{"compound": "rhombohedral SrLa₂Ru", "space_group": "R3m", "method": "r2SCAN", "spin polarisation of current [%]": 15}
{"compound": "tetragonal Rb₄RhSbBr₁₂", "space_group": "P4/mmm", "method": "r2SCAN+rVV10", "spin polarisation of current [%]": -24}
{"compound": "monoclinic Ba₆Pd₂N", "space_group": "P2₁/c", "method": "r2SCAN", "spin polarisation of current [%]": -1}
{"compound": "monoclinic Sr₄IrBi", "space_group": "C2/c", "method": "r2SCAN", "spin polarisation of current [%]": 19}
{"compound": "Ca12AuZn6", "space_group": "Im-3", "method": "r2SCAN", "spin polarisation of current [%]": -24}
{"compound": "tetragonal Ba₄AgP", "space_group": "P4/mmm", "method": "r2SCAN", "spin polarisation of current [%]": 29}